Calculated properties

| crystal | space group | case | theory | remark | result |
|---|---|---|---|---|---|
| Rb2WF4Cl2 (010) surface | C2/m, #12 | 6.2 Å film | DFT-r2SCAN | - | ionization energy 2.72 eV |
| SnF3 | Fm-3m, #225 | substitutional Pb on the Sn site (PbSn) (site 2 of 2), 1 in 8 | DFT (LDA) | doubtful: it includes the strain energy of another functional's geometry | ΔE_sub -0.30 eV |
| BaCuCoF6 (100) surface | C2, #5 | 11.2 Å film | HISS | - | net magnetization 0.44 μ_B/atom |
| Sc4In2O (001) surface | I4/mmm, #139 | 22.6 Å film | DFT-PBEsol | - | surface energy 0.79 J/m^2 |
| L12 Fe3Ga | - | - | PET-OMat-S (machine-learned potential) | - | VRH shear modulus G 57.89 GPa; polycrystalline Young's modulus (Hill) 150.8 GPa; elastic stiffness coefficient c11 156.0 GPa; elastic stiffness coefficient c12 113.0 GPa; elastic stiffness coefficient c44 109.4 GPa; ν_H 0.302 |
| disodium cyanamide (100) surface | C2/m, #12 | 7.1 Å film | DFT (LDA) | - | ionization energy 4.23 eV |
| Mg2InBi | P4/mmm, #123 | substitutional Sb on the Bi site (SbBi), 1 in 8 | MS0 | doubtful: it includes the strain energy of another functional's geometry | ΔE_sub -0.08 eV |
| Hf2TiCu3Ga3 | Amm2, #38 | - | DFT-HSE06 | - | ΔH_f -0.36 eV/atom |
| Ti6In2O (111) surface | Fm-3m, #225 | 4.8 Å film | DFT-r2SCAN | - | surface energy 1.96 J/m^2 |
| HfAg7Au | Imm2, #44 | - | DFT-PBEsol | - | average volume per atom 17.1 Å³/atom |
| delta-Pd2Al3 (11-20) surface | - | 4.2 Å film | DFT-r2SCAN | - | average nearest-neighbour interatomic distance 2.542 Å; film thickness (nucleus to nucleus) 2.120 Å; shortest nearest-neighbor distance 2.540 Å |
| KTlO2 (11-20) surface | R-3m, #166 | 8.6 Å film | LAK | - | calculated direct gap E_g,dir 1.867 eV |
| ScAgZrS4 | Imma, #74 | neutral Zr monovacancy (VZr), 28-atom cell, from the pure elements | optB88-vdW | doubtful: it includes the strain energy of another functional's geometry | formation energy E_f 8.50 eV |
| orthorhombic indium monosulfide | Pnnm, #58 | - | PET-MAD-S 1.6+D3(BJ) (machine-learned potential) | - | B_0 35 GPa |
| PdAuNiSn2 | P3m1, #156 | - | PET-OMat-S (machine-learned potential) | - | elastic stiffness coefficient c44 16.28 GPa; ν_H 0.423; v_L (polycrystal) 3.426 km s⁻¹; polycrystalline shear wave velocity 1.254 km s⁻¹; θ_D from the mean sound velocity 159.1 K |
| Al2TeSSe | Cc, #9 | - | DFT-PBEsol | - | average electron effective mass 0.35 m_e |
| ordered Rb0.5K0.5Au (010) surface | Amm2, #38 | 4.7 Å film | DFT-r2SCAN | - | CBM depth below vacuum 1.44 eV |
| Mg2Cd4Zn2PTe7 | Cm | close pair | DFT-r2SCAN | doubtful: the reference from which the result counts may be unsound | defect pairing energy (negative when pairing is favourable) -0.213 eV |
| Ca3Pd2As4 (001) surface | C2/m, #12 | 16.1 Å film | rMS-RPBEl | - | work function 3.98 eV |
| In3Se2S2 | R3m | neutral In vacancy (site 2 of 4), 28-atom cell, from the pure elements | vdW-DF2 | doubtful: it includes the strain energy of another functional's geometry | formation energy E_f -0.44 eV |
| LiNbO3-type zinc metastannate | - | - | rigid-ion Morse (force field) | - | average volume per atom 11.0 Å³/atom |
| dinickel boride (001) surface | Pnma, #62 | 6.2 Å film | DFT-r2SCAN | - | mean density of states in a window of roughly ±0.2 eV centred on E_F 0.530 states/eV per atom |
| HfZrRuRh | F-43m, #216 | - | MACE-MPA-0 (machine-learned potential) | without LO-TO splitting | highest optical phonon frequency at Γ 180 cm^-1 |
| LaYBiTe | R3m | (11-20) surface, 4.5 Å film | DFT-HSE06 | - | calculated VBM–CBM gap 0.00 eV |
| 2H-silver aluminate | - | substitutional Cr on the Ag site (CrAg), 1 in 8 | PBEsol+DMFT | - | largest long-lived d-shell local moment in the paramagnetic state 4.621 μ_B; max. instantaneous d moment 4.663 μ_B |
| ordered InP0.4As0.6 (100) surface | I-4m2, #119 | 4.2 Å film | MVS | - | CBM depth below vacuum 3.34 eV |
| Ba2GeO2Te2 (010) surface | P2_1/m, #11 | 15.9 Å film | DFT-HSE06 | - | calculated VBM–CBM gap 1.76 eV |
| Ca2ZnO3 | Immm | (100) surface, 9.7 Å film | DFT-PBEsol | - | ionization energy 3.92 eV |
| Mg3Y3Au2Cu | P31m, #157 | neutral Mg-on-Y antisite defect (MgY), 27-atom cell, from the pure elements | DFT-HSE06 | doubtful: it includes the strain energy of another functional's geometry | formation energy E_f 0.82 eV |
| ordered ZnS0.4Se0.2Te0.4 | Cm, #8 | - | DFT-HSE06 | - | calculated VBM–CBM gap 1.95 eV |
| Mn4CrSe8 | R-3m | neutral Se vacancy (3-fold site), 26-atom cell | BEEF-vdW | - | mean density of states in a window of roughly ±0.4 eV centred on E_F 0.593 states/eV per atom; spin polarization P close to the Fermi level -16.79 %; net magnetic moment of the simulation cell (spin only) 35.28 μ_B; max. atomic spin moment m_s 3.999 μ_B |
| ordered Hg0.5Zn0.5C2N2S2 | P1, #1 | neutral N monovacancy (VN), 28-atom cell | DFT-PBEsol | doubtful: it relaxed to a cell whose proportions differ from the given one's by over 8% | net magnetic moment of the simulation cell (spin only) 1 μ_B; max. atomic spin moment m_s 0.244 μ_B |